First-principles data

Ca2Co2RhIr2B4 in Fmmm, No. 69 / DFT (r2SCAN) / minimum Co–B interatomic distance: 1.99 angstrom / minimum Ir–B interatomic distance: 2.16 angstrom / minimum Rh–B interatomic distance: 2.19 angstrom / minimum Ca–B interatomic distance: 2.84 angstrom
Ca3Ag2Si4 in C2/m, No. 12 / DFT (r2SCAN) / E_form: -0.4 eV atom⁻¹
Sr2Pd4ZnGa3 in P-4m2, No. 115 / DFT (r2SCAN) / optical absorption per unit volume of a small spherical particle in water between 400 and 700 nm: 33 μm²/μm³ / optical absorption per unit volume of a small spherical particle in water between 700 and 1350 nm: 4.1 μm²/μm³
Nb12PtAl3 in Pmmm, No. 47 / DFT (r2SCAN) / hyperbolic window width: 0.00 eV / average imaginary part of the interband relative permittivity (800–2500 nm): 61